First-principles data

HSE06 run on MgO (space group Fm-3m), Ti on Mg's site next to a vacancy of O, charge -1, spin 3/2, about C4v symmetry finished: sum of Mg atomic spin populations = 0.45 electrons, sum of O atomic spin populations = 0.37 electrons, sum of Ti atomic spin populations = 2.18 electrons